{"formula": "As dangling bond (backed by one As, one Ga and one In) with added SH near the interface of Al2O3 on As-terminated In0.5Ga0.5As(001)", "case": "0.9 Å beneath the top (001) surface of In0.5Ga0.5As, As-terminated, in contact with Al2O3, interface 1", "xc": "HISS", "remark": "one site in one model; the site was built around H, so may be tight; a lower structure may be missing; the passivant doesn't stay bonded at the defect; the defect moves or rebonds away from this site; not checked against measurements", "binding energy (positive if bound) relative to a free SH radical (charge -1 before and after) [eV]": 1.56}
{"formula": "Si dangling bond (backed by three O) with added SH near the interface of SiO2 on Si0.5Ge0.5(001) strained to Si", "case": "3.2 Å into the a-SiO2 from interface 2", "xc": "HSE06", "remark": "one site in one model; the site was built around H, so may be tight; a lower structure may be missing; its depth differs with its charge; not checked against measurements", "binding energy (positive if bound) relative to a free SH radical (charge 0 before and after) [eV]": 4.00, "binding energy (positive if bound) relative to a free SH radical (Fermi level at the VBM of Si0.5Ge0.5) [eV]": 4.00, "binding energy (positive if bound) relative to a free SH radical (Fermi level at mid-gap of Si0.5Ge0.5) [eV]": 4.00, "binding energy (positive if bound) relative to a free SH radical (Fermi level at the CBM of Si0.5Ge0.5) [eV]": 4.00}